When a neutral Kr atom interacting with a neutral La atom in vacuum (putative electronic ground state) is calculated with scalar-relativistic r2SCAN, the energy gap between the two lowest electronic configurations found at 0.35 Å is 0.72 eV, the energy gap between the two lowest electronic configurations found at 0.45 Å is 0.45 eV, the energy gap between the two lowest electronic configurations found at 0.5 Å is 0.58 eV, the energy gap between the two lowest electronic configurations found at 0.6 Å is 0.88 eV, the energy gap between the two lowest electronic configurations found at 0.7 Å is 0.39 eV and the energy gap between the two lowest electronic configurations found at 1 Å is 0.75 eV.
When N2 on the Al/Co-terminated (110) surface of CoAl is calculated with optB88-vdW//rev-vdW-DF2 (remark: the same calculation in rev-vdW-DF2 missed its lab check on binding energies), the G_ads (harmonic), 10 Pa, 200 °C is 0.22 eV, the G_ads (harmonic), 10 Pa, 300 °C is 0.45 eV and the G_ads (harmonic), 10 Pa, 400 °C is 0.67 eV.
We ran HISS on the V_C-V_Si complex in 4H-CSi in P6_3mc (C k site and Si k site, total magnetization 1 μB at defect charge -1 and 0 μB at -2, relaxed to a metastable local minimum at charge -2) and found that its total mass-weighted distortion ΔQ (-1/-2) is 0.81 amu^½ Å and its ΔR_max between charge states -1 and -2 is 0.08 angstrom.
We ran DFT (r2SCAN) on a Ga atom (bonded to 4 O; 3.85 Å from the defect) (the higher in coupling of 2 such) at interstitial H (charge +1; as a hydroxyl; nearest metals Ga at 2.5 Å, Ga at 2.5 Å, Zn at 2.6 Å, Zn at 2.9 Å and Ga at 3.1 Å) in amorphous Ga-Zn oxide (Ga:Zn = 5:1) (remark: such values missed their lab check; a learned potential made the glass) and found that its gallium-71 quadrupolar coupling C_Q is 18.0 MHz and its EFG tensor asymmetry is 0.76.